First-principles data

With GGA-PBE, we obtain for neutral V_{O} in alpha-aluminum(III) oxide (40-atom supercell, O-rich conditions) a ΔEf of 6.70 eV.
Calculations on a neutral H interstitial in PbSb2O6 (P-31m) (27-atom cell, from the pure elements) with GGA-PBE yield a ΔEf of 0.94 eV.
With GGA-PBEsol, we obtain for neutral Rh_{Mn} in Rh2MnO4 (Fd-3m) (28-atom supercell, elemental reference states) a ΔEf of 3.20 eV.
With r²SCAN, we obtain for neutral Au_{Cu} in auricupride (AuCu3) (32-atom supercell, Au-rich conditions) (remark: doubtful) a ΔEf of 0.13 eV.
With PET-MAD-S 1.6 (machine-learned potential), we obtain for neutral V_{W} in tungsten mononitride (P-3m1) (36-atom supercell, W-rich conditions) a ΔEf of -1.38 eV.
Calculations on neutral V_{Ru} in hexagonal close-packed elemental ruthenium (36-atom supercell, elemental reference states) with r²SCAN yield a ΔEf of 2.84 eV.
With GGA-PBEsol, we obtain for neutral N_{i} in Au4Y3 (R-3) (28-atom supercell, Au-rich conditions) a ΔEf of -0.48 eV.
With PET-OMat-S+D3(BJ) (machine-learned potential), we obtain for neutral Al_{i} in Al4GeO8 (C2/m) (26-atom supercell, elemental reference states) a ΔEf of 0.40 eV.
With optB88-vdW, we obtain for a neutral H interstitial in YTiGe (P4/nmm) (24-atom cell, from the pure elements) (remark: doubtful: it includes the strain energy of another functional's geometry) a ΔEf of -0.96 eV.
With SevenNet-0 (machine-learned potential), we obtain for a neutral S vacancy (site 1 of 4) in NbWS4 (R3m) (24-atom cell, from the pure elements) (remark: doubtful: it includes the strain energy of another functional's geometry) a ΔEf of 3.02 eV.
Calculations on neutral V_{H} (next to 1 Ce, 10 H and 3 Y) in CeY2H9 (P-3m1) (36-atom supercell, elemental reference states) with GGA-PBE (remark: doubtful: it includes the strain energy of another functional's geometry) yield a ΔEf of -0.03 eV.
Calculations on neutral O_{i} in TiZrN2 (R-3m) (32-atom supercell, elemental reference states) with MACE-MPA-0 (machine-learned potential) yield a ΔEf of 0.79 eV.
With rSCAN, we obtain for neutral V_{K} in NbTaK2O6 (Fm-3m) (40-atom supercell, elemental reference states) (remark: doubtful: it includes the strain energy of another functional's geometry) a ΔEf of 4.82 eV.
Calculations on neutral Hf_{Mg} in Os2HfMgC4 (P4mm) (32-atom supercell, elemental reference states) with PET-OMAD-S (machine-learned potential) yield a ΔEf of -2.77 eV.
With PBE+D3(BJ), we obtain for neutral V_{Ta} in WTaSSe3 (P3m1) (24-atom supercell, elemental reference states) a ΔEf of 4.53 eV.
With r²SCAN, we obtain for neutral V_{N} (next to 2 Al, 1 Ga and 3 Y) in GaAl2In2Y3N8 (Cm) (32-atom supercell, elemental reference states) a ΔEf of 3.80 eV.
Calculations on a neutral Ta vacancy (site 1 of 4) in Ta4C3 (R3m) (28-atom cell, C-rich) with GGA-PBE yield a ΔEf of 3.47 eV.
Calculations on a neutral Hf vacancy in HfZrTi2N4 (Pmmm) (32-atom cell, from the pure elements) with PET-OMat-S (machine-learned potential) yield a ΔEf of 3.60 eV.
Calculations on neutral Zn_{Hg} in ZnHgS2 (R3m) (28-atom supercell, elemental reference states) with RPBE yield a ΔEf of -1.08 eV.
Calculations on a neutral Te vacancy (site 1 of 3) in Cd2SeTe (P1) (24-atom cell, from the pure elements) with GGA-PBEsol yield a ΔEf of 2.38 eV.
Calculations on a neutral Al vacancy (next to 8 Al and 4 Ta) in TiTaAl6 (P4/mmm) (32-atom cell, from the pure elements) with TPSS (remark: doubtful: it includes the strain energy of another functional's geometry) yield a ΔEf of 2.50 eV.
With PET-OMat-S (machine-learned potential), we obtain for neutral V_{Al} in wurtzite aluminium nitride (P6_3mc) (36-atom supercell, Al-rich conditions) a ΔEf of 9.47 eV.
With GGA-PBEsol, we obtain for neutral Sb_{i} in gallium(III) antimonide (P3m1) (36-atom supercell, Ga-rich conditions) (remark: doubtful: it includes the strain energy of another functional's geometry) a ΔEf of 2.37 eV.
Calculations on a neutral Ge vacancy in BaIn2SiGe (I4mm) (25-atom cell, from the pure elements) with GGA-PBEsol (remark: doubtful) yield a ΔEf of 0.26 eV.